rev-vdW-DF2//r2SCAN+rVV10 run on α-cristobalite SiO2(101) with 4.9 F per nm², ligand transfer F* + BI3 → I* + BFI2, which hands I to a top Si atom (originally bonded to 3 O and 1 F), 1.63 nm² cell (remark: r2SCAN+rVV10 missed its lab check on barriers) finished: activation energy Ea, referenced to the adsorbed state = 1.39 eV, transition-state energy relative to the separated reactants = 1.06 eV, ETS − E_products(ads) = 1.43 eV, maximum energy climb along the path through desorption, from any state to a later one = 1.39 eV
HSE06-D3(BJ)//r2SCAN+rVV10 with a ωB97M-V cluster correction run on β-Si3N4(0001) surface with 6.0 NH2/nm² and 6.0 NH/nm², reaction N-SiH2(NEt2)* + NH3 + NH3 → N-SiH2(NH2)* + HNEt2 + NH3 (co-reactant's ligand exchange; following N-H* + SiH2(NEt2)2 → N-SiH2(NEt2)* + HNEt2; the grafted Si is bonded to one NH of the surface), lateral cell size 1.50 nm² (remark: r2SCAN+rVV10 missed its lab check on barriers) finished: forward barrier from the adsorbed state = 1.42 eV, transition-state energy relative to the separated reactants = 0.76 eV, transition-state energy relative to the adsorbed products = 1.37 eV
HSE06-D3(BJ)//r2SCAN+rVV10 run on otherwise saturated Cl/Si(001)-(2×1) surface, reaction GeH3SiH3(g) → GeH2SiH3* + H* (dissociative adsorption) at the two atoms of one dimer (bare Si and bare Si), lateral cell size 2.36 nm² (remark: r2SCAN+rVV10 missed its lab check on barriers) finished: forward barrier from the adsorbed state = 0.28 eV, transition-state energy relative to the separated reactants = -0.67 eV, Ea,rev = 2.06 eV
HSE06-D3(BJ)//r2SCAN+rVV10 run on GaF3(01-12) (6-fold coordinated site), ligand transfer F* + SiCl2(CH3)2 → Cl* + SiFCl(CH3)2, which hands Cl to a top Ga atom (originally bonded to 6 F), A = 2.01 nm² per surface cell (remark: r2SCAN+rVV10 missed its lab check on barriers; a barrierless path may exist; a lower path may exist; the barrier may be largely the molecule's release from another site; the saddle may be that of another motion) finished: activation energy Ea, referenced to the adsorbed state = 0.89 eV, transition-state energy relative to the separated reactants = -0.09 eV, ETS − E_products(ads) = 1.73 eV, maximum energy climb along the path through desorption, from any state to a later one = 1.14 eV